Computed values

Compound	Symmetry	Case	Method	Remark	Result	measured
ordered Cs$_{0.75}$Rb$_{0.25}$H	Pm-3m	-	PBEsol	-	atomic volume 29.7 Å^3/atom	-
Cu$_{3}$Se$_{2}$	Cm	-	r²SCAN	doubtful	density of states within about 0.4 eV of the Fermi energy 0.564 states/eV per atom	-
ordered Hf$_{0.5}$Zr$_{0.5}$O$_{2}$	I4$_{1}$/a	neutral O vacancy (VO), relative to the pure elements, supercell of 24 atoms	PW91	doubtful: it includes the strain energy of another functional's geometry	ΔE$_{f}$ 5.97 eV	-
GeSb$_{2}$Te$_{4}$	R3m	-	r²SCAN	-	computed band gap 0.26 eV	-
Fe$_{2}$CdO$_{4}$	I4$_{1}$/amd	-	PBEsol	-	largest local magnetic moment (spin contribution) 3.650 μB	-
Zn$_{4}$MgS$_{4}$Se(11-20) surface	R3m	t$_{film}$ = 5.8 Å	PBEsol	-	EA 3.51 eV	-
WNbS$_{2}$Se$_{2}$	P-6m2	-	PBE+D3(BJ)	-	heat of formation -0.85 eV/atom	-
CuSbS2	Pnma	Se substituting for S (3-fold site), 1 in 16	PBEsol	-	lattice parameter along the a axis 6.028 angstrom; lattice parameter b 3.783 angstrom; c lattice constant 14.16 angstrom; average distance from the dopant site to its 3 nearest neighbors 2.489 angstrom; change in cell volume per atom 0.872 %	-
BiSbTe$_{3}$	P2$_{1}$/m	isolated sheet, layer count 2	PBE+D3(BJ)	-	cleavage energy E$_{cl}$ 0.45 J m⁻²	-
ordered Ga$_{0.5}$Al$_{0.5}$N(11-20) surface	P3m1	t$_{film}$ = 4.7 Å	PBEsol	-	surface energy 2.21 J m⁻²	-
PtNi	P-6m2	-	MEAM (force field)	-	atomic volume 13.2 Å^3/atom	-
SnS2	I-42d	(110) surface, 8.7 Å film	PBE	-	EA 5.03 eV	SnS2 (P-3m1): electron affinity = 4.16 eV (single crystal, 300 K, slight surface contamination, possible band bending, XPS and IPES)